DFT results

Within LDA, the neutral silicon vacancy in trigonal RuAl6Si2 (space group #157) (27-atom cell, from the pure elements) (remark: doubtful: it includes the strain energy of another functional's geometry) is found to have an E_f of 1.56 eV.
Within r2SCAN+rVV10, neutral silver on the nickel site (site 1 of 3) in tetragonal La2Ni4AgP3 (space group #115) (30-atom cell, from the pure elements) is found to have an E_f of 1.15 eV.
Within WC, the neutral antimony vacancy in cubic Li2PdSb (space group #216) (32-atom cell, from the pure elements) (remark: doubtful: it includes the strain energy of another functional's geometry) is found to have an E_f of 2.36 eV.
A neutral K vacancy in K2SiH6 (space group P-3m1) (54-atom cell, from the pure elements) was studied in PET-OMat-S (machine-learned potential), where its E_f equals 1.60 eV.
Within SevenNet-0 (machine-learned potential), neutral nickel on the palladium site (next to 4 Ni, 4 Pd and 4 Sn) in orthorhombic Pd3Ni3Sn2 (space group #47) (32-atom cell, from the pure elements) is found to have an E_f of 0.49 eV.
Within MACE-MPA-0 (machine-learned potential), the neutral iron vacancy in monoclinic FeCoP4 (space group #10) (24-atom cell, from the pure elements) is found to have an E_f of 3.29 eV.
Within PBEsol, the neutral copper vacancy (4-fold site) in tetragonal cesium tribromocuprate(II) (CsCuBr3) (space group #139) (30-atom cell, from the pure elements) is found to have an E_f of 1.38 eV.
A neutral Sr interstitial in SrCu12 (space group C2/m) (26-atom cell, Cu-rich) was studied in HSE06 (remark: doubtful: it includes the strain energy of another functional's geometry), where its E_f equals 5.32 eV.